DFT results

compound	space group	case	functional	remark	result
antiparallel HfS2 bilayer undergoing an interlayer translation from the AbC AcB to the AbC BaC registry	-	-4% equibiaxial strain, bottom-up stacking notation, uppercase anions	optB86b-vdW	not checked against measurements; sensitive to the choice of valence shells	shear domain-wall energy per unit length in the FK model 0.678 eV/nm; γ_DW (tensile, Frenkel-Kontorova) 1.101 eV/nm; tensile domain wall width (Frenkel-Kontorova model) 8.03 nm
clean (100)-oriented TiN surface	-	tricarbonyl(trimethylenemethane)ruthenium adsorbed on a full inhibitor layer of thiophene (bound by thiophene → C4H3S* + ½ H2; 3.9 per nm²), 1.78 nm² periodic slab, gas held at 10 Pa	transition-state theory on r2SCAN+rVV10	not checked against measurements; with estimated vibrations	base-10 logarithm of the equilibrium fractional coverage of the intact adsorbate at 250 °C, without reactions -7.3
I atom loss from gas-phase AlH2I⁻ to give AlH2⁻	-	-	ωB97M-V//ωB97X-D3(BJ)	not checked against measurements	dissociation energy D_0 3.28 eV
w-AlN:La with La at 16.7% of cation sites	-	(0001) film, +1% biaxial strain, one Al40La8N48 SQS, single-domain	PBEsol	the same calculation in r2SCAN+rVV10 missed its lab check	effective d33 of a film clamped by its substrate, along the film normal 5.55 pm/V
GaSb	F-43m	antiphase boundary on (110), under 3% tensile strain along the plane's normal, counting the work against that constant stress, repeated every 32 Å	TASK on r2SCAN geometries	not checked against measurements	calculated E_g without the fault 0.545 eV
B–C bond cleavage (BC* → B* + C*) on the (110) face of Mo	-	-	optB88-vdW//rev-vdW-DF2	not checked against measurements	reaction energy for separately adsorbed reactants and products 0.50 eV
amorphous In-Ga-Zn oxide (In:Ga:Zn = 1:1:4)	-	O atom (bonded to 1 In and 3 Zn; 2.99 Å from the defect) at an O vacancy (charge 0; the missing O was bonded to 1 Ga and 3 Zn; nearest metals Zn at 1.5 Å, Ga at 1.6 Å, Zn at 2.2 Å, Zn at 2.6 Å and Zn at 2.8 Å)	HSE06 on r2SCAN geometries	such values missed their lab check; a learned potential made the glass; includes a lasting rearrangement of the glass; the sign means little, as η is near 1	oxygen-17 quadrupolar coupling C_Q -2.31 MHz
adsorbate-free Cu(100) surface	-	ordered monolayer of the thiol C6H6S (R-SH → RS* + ½ H2, R = phenyl)	rev-vdW-DF2	this kind of calculation missed its lab check; without the metal adatoms that real thiolates bind	coverage Γ of lowest E per molecule (tested at 3.94, 4.51 and 5.26) 3.94 molecules/nm²
HfO2 in the tetragonal P42/nmc structure with In replacing 6.25% of the cations, charge-balanced by vacancies on 1.56% of the O sites	-	coherent with the (001) plane of the polar phase at -2% biaxial strain, in its own most stable orientation, one SQS supercell (Hf30In2O63)	r²SCAN	not checked against measurements; the tetragonal cell is distorted, and is tetragonal only on average	average high-frequency dielectric constant ε_∞ 4.69
a-InGaZnO4	-	Zn atom (bonded to 4 O; 3.29 Å from the defect) at an O vacancy holding one H (charge -1; as H on metal; the missing O was bonded to 1 In, 1 Ga and 1 Zn; nearest metals Ga at 1.8 Å, Zn at 2.1 Å, In at 2.6 Å, Zn at 2.7 Å and Zn at 3.3 Å)	LAK on r2SCAN geometries	such values missed their lab check; a learned potential made the glass; it may ionize in a larger cell; metals trap two of the electrons, and in HSE06 such forms are almost never as stable as charge +1; includes a lasting rearrangement of the glass	⁶⁷Zn NMR quadrupolar coupling parameter C_Q 44.4 MHz
RuCp2 adsorbed on Si(100)-(2×1), with one Cl on each dimer atom	-	coverage 0.85 per nm², intact	r2SCAN+rVV10	-	adsorbate charge state from Bader charge analysis (net charge, electron gain negative) 0.04 e; shift in the local vacuum level above the surface upon adsorption -0.22 eV
the aqueous cleavage of the Si-O bond of Si(OSiH3)(OH)2-OSiH3 (a cluster model of SiO2) by acid hydrolysis with H3O⁺	-	3 further explicit waters, etchant at 1 mol/L, a second alternative to the lowest path found, associative path	r2SCAN-D4/SMD//B3LYP-D4	this method missed its lab check; probably too high, as the hydronium must stay beside the bond	overall free-energy barrier ΔG‡ (25 °C, largest climb from the reactants or any earlier minimum) 92.5 kJ/mol
Ru(0001) (clean surface)	-	reaction Hthd → C11H19O2* + H* (by C-H scission; Hthd = 2,2,6,6-tetramethyl-3,5-heptanedione (enol)), 1.57 nm² periodic slab, gas held at 10 Pa	transition-state theory on rev-vdW-DF2//r2SCAN+rVV10	this method missed its lab check on sticking probabilities; assumes that the H is carried off	log10 of the net turnover frequency in s⁻¹ at 150 °C, neglecting competing reactions 4.3; log10 of the net turnover frequency in s⁻¹ at 250 °C, neglecting competing reactions 4.2; log10 of the net turnover frequency in s⁻¹ at 350 °C, neglecting competing reactions 4.2; log10 of the net turnover frequency in s⁻¹ at 450 °C, neglecting competing reactions 4.2
amorphous Si3N4 surface with 4.3 NH2 nm⁻² and 4.3 NH nm⁻²	-	reaction [C5H7O2]* + Ru(EtCp)2 → EtCp* + [C5H7O2]Ru(EtCp) (Ru(EtCp)2 = bis(ethylcyclopentadienyl)ruthenium) at a full inhibitor layer of acetylacetone (enol) (bound by Hacac + NH2* → C5H7O2* + NH3; 3.4 per nm²), less one molecule per cell,, 1.16 nm² periodic slab, gas held at 10 Pa	transition-state theory on optB88-vdW//r2SCAN+rVV10	not checked against measurements; from a constrained structure, not a true saddle; its edge-sharing tetrahedra may be unusually reactive; one patch of a glass that a learned potential made; the slab has a lower form; with estimated vibrations	log10(k/s⁻¹) from the adsorbed state at 250 °C -48.4
3C-SiC	-	Vac_C defect, ground-state structure at each charge state q	DD-r2SCAN	not checked against measurements	relaxation volume in charge state 0 -2.0 Å³; biaxial strain coefficient of the defect formation energy ((001) plane, tensile positive), lowest value over all orientations, charge state 0 -90 meV/%; biaxial strain coefficient of the defect formation energy ((001) plane, tensile positive), highest value over all orientations, charge state 0 295 meV/%; dE_f/dε for uniaxial stress ∥ [110] (ε > 0 in tension, q = 0, min. over orientations) -48 meV/%; maximum ∂E_form/∂ε over orientations, uniaxial tension along [110] with lateral relaxation, charge state 0 157 meV/%
α-cristobalite SiO2(101) with 4.9 single silanols per nm²	-	Hf atom (in C12H14Hf; bonded to 10 C, and to O of the surface) of the adsorbed product of the step O-Hf(MeCp)2(OMe)* + H → O-Hf(MeCp)2* + MeOH (earlier: Hf(MeCp)2Me(OMe) binds at O-H and loses Me as CH4), coverage 0.61 per nm²	HSE06 ΔSCF on r2SCAN+rVV10 geometries	its lab check passed, but had no case like this; its calibration, in a metal, may not carry over; the product may have lower forms; about the mean of a spin-split line; less sure for a transition metal in a compound	Hf 4f7/2 BE (vs. E_vac of the adsorbate-free surface, one-point calibration to experiment) 20.57 eV
gas-phase ion-pair formation e⁻ + AlCl2(OSiMe3) → AlCl2⁻ + OSiMe3⁺ (rearranged) + e⁻	-	-	PBE0-D3(BJ)//ωB97X-D3(BJ)	not checked against measurements	thermochemical threshold E_th(0 K) 9.25 eV
CH3/CoSi(100), Co/Si-terminated surface	-	periodic surface cell of 1.17 square nanometres	RPBE//rev-vdW-DF2	not checked against measurements; the surface itself rearranges; at best metastable in rev-vdW-DF2	average E_ads at 13.7 adsorbates/nm², negative for exothermic adsorption -0.34 eV
bare anatase TiO2(101) slab	-	ordered monolayer of the thiol C12H10S (R-SH → RS* + H*, R = biphenyl-4-yl, H* on a surface anion), grafting density 5.17 molecules/nm², 2 per simulation cell	r2SCAN+rVV10 on rev-vdW-DF2 geometries	not checked against measurements	reaction energy per molecule relative to the uncoated surface and gas-phase molecules (negative = favorable) -1.02 eV
InAl7N8	Cm	Zn_In defect, ordered alloy, chemical potentials referenced to the elemental phases	HSE06	a lower state may be missing; not checked against measurements	formation energy (E_F = E_g/2) -0.15 eV; q minimizing the formation energy E_f(q) at E_F = E_g/2 above the VBM -1 e; charge-state +1 formation energy (E_F at the VB maximum) 1.10 eV; charge-state 0 formation energy (E_F at the VB maximum) 1.27 eV; charge-state -1 formation energy (E_F at the VB maximum) 2.12 eV
NF3 adsorbed on hydroxylated bixbyite Y2O3(111), with 3.1 bridging OH per nm²	-	coverage 0.52 per nm², intact	r2SCAN+rVV10	at best metastable, as a reacted form is lower in r2SCAN+rVV10	energy cost of deforming the surface to its adsorbed geometry 0.01 eV; ΔE_def of the adsorbate 0.00 eV; interaction energy (E_int) of the distorted fragments, adsorbate and surface -0.46 eV; nonlocal correlation contribution to the adsorption energy (dispersion) -0.21 eV; ZPE change on adsorption 0.02 eV; highest harmonic wavenumber of the adsorbate 1035 cm⁻¹
single Zr atom on free-standing graphene with a four-atom hole made by removing one C and the three atoms bonded to it, whose 6 rim atoms each carry one H	-	-	HSE06+rVV10 on r2SCAN+rVV10 geometries	not checked against measurements; assumes that the spin changes freely; leaving the opening costs more	trans-sheet penetration energy barrier measured from the as-landed position 0.14 eV; ΔE‡ for passage through the sheet from the most stable site 0.26 eV
CH3I_ads → CH3_ads + I_ads on silicon-terminated NiSi2(111)	-	-	harmonic transition-state theory on rev-vdW-DF2	this method missed its lab check on barriers	decadic logarithm of the forward rate coefficient in s⁻¹ at 200 °C 6.0; decadic logarithm of the forward rate coefficient in s⁻¹ at 300 °C 7.0; decadic logarithm of the forward rate coefficient in s⁻¹ at 400 °C 7.7; common logarithm of the rate constant of the back reaction in s⁻¹ per site, at 300 °C and unit coverages -8.8; log10 of the reactive sticking coefficient at 300 °C -4.9
gallium substituting for hafnium near the interface of amorphous HfO2 on amorphous InGaZn4O7	-	within a-HfO2, 3.8 Å beyond interface 1, first shell of 7 O	TASK	one site in one model; a metastable level in HSE06; includes a wider rearrangement of the stack; not converged with the cell's size; its depth differs with its charge; the same calculation in HSE06 missed its lab check	defect level (+1/0) above E_V of a-InGaZn4O7 0.90 eV; defect level (0/-1) above E_V of a-InGaZn4O7 0.12 eV
a-In2O3	-	In atom (bonded to 6 O; to 5 O without the defect; 2.63 Å from the defect) at interstitial H (charge -1; as a hydroxyl; nearest metals In at 2.6 Å, In at 2.7 Å, In at 2.8 Å, In at 2.9 Å and In at 2.9 Å)	LAK on r2SCAN geometries	such values missed their lab check, which had only other elements; a learned potential made the glass; it may ionize in a larger cell; metals trap two of the electrons, and in HSE06 such forms are almost never as stable as charge +1; includes a lasting rearrangement of the glass	¹¹⁵In quadrupolar coupling constant C_Q -332 MHz
reaction CH* → C* + H* on Si-terminated PtSi(011) (axes b < a < c)	-	-	optB88-vdW//rev-vdW-DF2	the same calculation in rev-vdW-DF2 missed its lab check; the surface itself rearranges	reaction barrier measured from the adsorbed reactant 2.11 eV
gaseous PO2I	-	name: iododioxophosphorus	PBE0-D3(BJ)//ωB97X-D3(BJ)	not checked against measurements	vertical ionization potential 10.79 eV; adiabatic ionization potential 10.62 eV; E(neutral) − E(anion) with both at the neutral equilibrium geometry 1.08 eV; adiabatic electron affinity EA_ad 2.44 eV; anion vertical detachment energy 3.48 eV
reaction TiBr4* + SiCl3* → TiBr3* + SiBrCl3* on Si-terminated TiSi(210) (axes b < c < a)	-	-	r2SCAN+rVV10//rev-vdW-DF2	the same calculation in rev-vdW-DF2 missed its lab check; close to its periodic image, so may depend on the cell's size; a lower path, on which other bonds change too, may exist; the barrier may be too low, as DFT didn't follow the whole path	activation barrier from reactants adsorbed at infinite separation 1.72 eV
gaseous Si(O)Me	-	name: methyloxosilicon	ωB97M-V//ωB97X-D3(BJ)	-	O 2p component of the MO hosting the attached electron after geometry relaxation of the anion 27 %; Si 3p component of the MO hosting the attached electron after geometry relaxation of the anion 24 %; Si 3s component of the MO hosting the attached electron after geometry relaxation of the anion 22 %; C 2p component of the MO hosting the attached electron after geometry relaxation of the anion 12 %; proportion of the added electron's orbital lying outside the occupied shells of the free atoms at the optimized anion geometry 8 %; RMS orbital radius of the additional electron in the relaxed negative ion 1.9 Å
two-atom system of uncharged N and Cu in free space	-	positive sign corresponds to δ+ on Cu, lowest electronic state obtained	scalar-relativistic r2SCAN	-	dipole moment at a separation of 0.4 Å -0.26 D; dipole moment at a separation of 0.45 Å -1.62 D; dipole moment at a separation of 0.5 Å -2.24 D; dipole moment at a separation of 0.6 Å -2.63 D; dipole moment at a separation of 0.7 Å -2.57 D; dipole moment at a separation of 0.8 Å -0.18 D
HCl surface species on NiSi(010) with Ni and Si in the outermost layer (axis lengths b < a < c)	-	-	r2SCAN+rVV10//rev-vdW-DF2	the same calculation in rev-vdW-DF2 missed its lab check on binding energies	Gibbs adsorption energy within the harmonic approximation at 200 °C and 10 Pa 0.66 eV; Gibbs adsorption energy within the harmonic approximation at 300 °C and 10 Pa 0.85 eV; Gibbs adsorption energy within the harmonic approximation at 400 °C and 10 Pa 1.04 eV
reaction Ru(Me-amd)2(CO)* → Ru(Me-amd)2* + CO* on Ru/Si-terminated CsCl-type RuSi(110)	-	Me-amd: N,N'-dimethylacetamidinate	harmonic transition-state theory on optB88-vdW//rev-vdW-DF2	the same calculation in rev-vdW-DF2 missed its lab check on barriers	decadic logarithm of the forward rate coefficient in s⁻¹ at 200 °C 0.7; decadic logarithm of the forward rate coefficient in s⁻¹ at 300 °C 3.0; decadic logarithm of the forward rate coefficient in s⁻¹ at 400 °C 4.5; common logarithm of the rate constant of the back reaction in s⁻¹ per site, at 300 °C and unit coverages -0.3